Computed values

1. P42/mnm V8N(210) contact to P42/mnm magnesium fluoride (110): r2SCAN+rVV10 with HSE06 band edges (remark: this method failed a lab check: a barrier's change between two metals on one substrate) Schottky barrier to the conduction band 2.23 eV, Schottky barrier to the valence band 7.40 eV
2. film of gold on boron phosphide (001): r2SCAN with HSE06 band edges (remark: this method failed a lab check: a barrier's change between two contacts on one III–V crystal; this method failed a lab check: a barrier's change between two nitrides or other such compounds on Si or Ge) Schottky barrier to the conduction band 1.03 eV, Schottky barrier to the valence band 0.92 eV [observed: Au on BP: Schottky barrier for holes = 0.87 eV (300 K, p-type, atomically clean surface, photoresponse)]
3. film of Ag3Sb on zinc oxide (000-1): r2SCAN with HSE06 band edges (remark: this method failed its lab check) Schottky barrier to the conduction band 1.02 eV, Schottky barrier to the valence band 1.48 eV
4. Pt(111) on Ta2O5(111) (B-type pentoxide structure): r2SCAN+rVV10 with HSE06 band edges Schottky barrier to the conduction band 1.88 eV [observed: Pt on Ta2O5: Schottky barrier for electrons = 0.7 eV (film, in Pt/Ta2O5/HfO2-x/Ti memristor stack)]